{"compound": "gas-phase dissociative ionization e⁻ + MoCp(CO)2 → Mo(CO)2⁺ + Cp + 2 e⁻", "method": "B2GP-PLYP-D3(BJ)//ωB97X-D3(BJ)", "remark": "not checked against measurements", "0 K thermochemical limit for the reaction [eV]": 11.74}
{"compound": "the gas-phase dissociative electron attachment e⁻ + SnH3(SMe) → SnH2(SMe)⁻ + H", "method": "ωB97M-V//ωB97X-D3(BJ)", "remark": "not checked against measurements", "0 K thermochemical limit for the reaction [eV]": 0.84}
{"compound": "gas-phase negative ion formation via e⁻ + GeHBr → GeH + Br⁻", "method": "ωB97M-V//ωB97X-D3(BJ)", "remark": "not checked against measurements", "0 K thermochemical limit for the reaction [eV]": 0.14}
{"compound": "dissociative electron ionisation of an isolated CuFCl molecule giving neutral CuF, Cl⁺ and 2 outgoing electrons", "method": "B2GP-PLYP-D3(BJ)//ωB97X-D3(BJ)", "remark": "not checked against measurements; the double hybrid and the other functionals disagree", "0 K thermochemical limit for the reaction [eV]": 15.25}